trigonal KPb₃(B₃O₆)(SO₄)₂ in P3, No. 143; r2SCAN+rVV10; E_form: -1.90 eV per atom